Computed values

According to transition-state theory on r²SCAN+rVV10, bis(tert-butylimido)bis(dimethylamido)molybdenum adsorbed on a full inhibitor layer of acetic acid (bound by AcOH → C2H3O2* + ½ H2; 5.6 per nm²), less one molecule per cell, on clean (100)-oriented TiN surface (1.78 nm² supercell, gas pressure 10 Pa) (remark: not checked against measurements; with estimated vibrations) has a log10 θ_mol,eq (fractional, non-reactive) at 250 °C of -5.7.
At the rev-vdW-DF2 level, dissociation of adsorbed H2 into 2 H adatoms on the Al-terminated RuAl(100) surface shows a length of the breaking H-H bond at the TS of 1.11 Å, an abs(ν_imag) at the TS, rigid slab of 1249 cm-1, a Q_ads^TS (Bader, net) of -0.63 e and a ZPE correction to the forward barrier of -0.01 eV.
According to transition-state theory on r²SCAN+rVV10, the reaction O-H* + Ru(tmm)(CO)3 → O-Ru(CO)3(tmm·H)* (Ru(tmm)(CO)3 = tricarbonyl(trimethylenemethane)ruthenium) at a full inhibitor layer of butanoic acid (bound by nPrCOOH + OH* → C4H7O2* + H2O; 3.4 per nm²) on a-SiO2 (4.1 OH/nm²) (1.45 nm² supercell, gas pressure 10 Pa) (remark: not checked against measurements; an unconfirmed saddle; one patch of a glass that a learned potential made; the product can fall back, so it assumes a further step that takes 1 s; the slab has a lower form; with estimated vibrations) has a base-10 logarithm of the per-site net rate in s⁻¹ at 150 °C, assuming no competing reactions of -24.8, a base-10 logarithm of the per-site net rate in s⁻¹ at 250 °C, assuming no competing reactions of -22.8 and a base-10 logarithm of the per-site net rate in s⁻¹ at 350 °C, assuming no competing reactions of -21.4.
According to PBEsol at r²SCAN's lattice, the hydrogen interstitial in rhombohedral lanthanum aluminum oxide (charge +1, C1 symmetry, local vibrational mode: the 2nd highest of 3, a bend or wag of H across its bond to O) has a mode frequency (harmonic) of 1160 cm-1.